Simulation summary

## TaMnFe2Co4As4 (space group Pm)
r2SCAN meta-GGA results
average distance from Mn to its 15 nearest neighbors: 2.844 Å
average distance from Ta to its 15 nearest neighbors: 2.853 Å